First-principles data

* Fr2H2Se (No. 15): r2SCAN+rVV10 electron DOS effective mass 1.1 m0, electron effective density of states (Nc) at 300 K 3.1e+19 cm^-3, energy separation to the next conduction band 0.48 eV, hole effective mass 2.3 m0, valence band DOS mass 5.8 m0, valence band effective density of states Nv at 300 K 3.5e+20 cm^-3
* PtSiP (No. 4): r2SCAN shifted to the HSE06 gap nc(589 nm) 4.41, refractive index at 589 nm normal to the bc plane 4.93, refractive index along the b axis at 589 nm 4.79
* BaLaPd2Sn4 (No. 38): r2SCAN shortest Pd–Sn bond length 2.59 Å, shortest La–Sn bond length 3.52 Å, shortest Ba–Sn bond length 3.57 Å
* Fe3(SO4)2(OH)5·2H2O (No. 1): r2SCAN+U+rVV10 n(O 2p) per atom summed over filled states 5.0, oxygen 2p band centre (filled states only, valence band top at zero) -3.36 eV
* ScZr2Ru4Al (R-3m): r2SCAN average Sc Bader charge 1.51 e, average Zr Bader charge 1.54 e, average Ru Bader charge -1.54 e, average Al Bader charge 1.55 e
* NbMn4Ru (F-43m): r2SCAN cell volume per atom 13 Å^3/atom
* Th8HfS17 (No. 12): r2SCAN average Th Bader charge 2.36 e, average Hf Bader charge 2.08 e, average S Bader charge -1.23 e
* BiTiS2 (No. 13): r2SCAN ρλ product along the least favorable axis 18.1 ×10⁻¹⁶ Ω m²
* C15H18FeLiN (No. 2): r2SCAN+rVV10 average Li Bader charge 0.87 e, average Fe Bader charge 0.80 e, average C Bader charge -0.07 e, average N Bader charge -1.11 e, average H Bader charge 0.03 e
* CaHfPt2As2 (P63/mmc): r2SCAN D(EF) with spin-orbit interaction 0.41 per eV per atom
* MnSnRuO6 (P42nm): r2SCAN+U magnetic moment at the Mn site 2.75 Bohr magnetons, magnetic moment at the Ru site -1.17 Bohr magnetons
* K2BiWO4(PO4) (No. 73): r2SCAN shifted to the HSE06 gap+SOC E_onset (direct absorption, α = 1/μm) 4.85 eV, calculated absorption onset relative to the band gap 0.07 eV, E_onset (direct absorption, α = 10/μm) 4.89 eV, direct absorption coefficient at 589 nm 0.00 per μm, ideal PCE at 0.5 μm absorber thickness (direct transitions only) 0.0 %
* AlAsS4 (No. 23): r2SCAN+rVV10 shortest As–S bond length 2.18 Å, shortest Al–S bond length 2.27 Å
* MnInTiSe3 (No. 11): r2SCAN cell volume per atom 23 Å^3/atom
* Ca5Sb4 (No. 64): r2SCAN+rVV10 shifted to the HSE06 gap zero-frequency electronic refractive index 3.31, high-frequency dielectric constant 11.0, real refractive index (589 nm) 3.97, static electronic birefringence 0.198, birefringence Δn at 589 nm 0.110, E_onset (direct absorption, α = 1/μm) 0.82 eV
* Y4Ti3GeO14 (R-3m): r2SCAN electron DOS effective mass 1.9 m0, electron effective density of states (Nc) at 300 K 6.7e+19 cm^-3, energy separation to the next conduction band 0.03 eV, hole effective mass 1.3 m0, valence band DOS mass 2.7 m0, valence band effective density of states Nv at 300 K 1.1e+20 cm^-3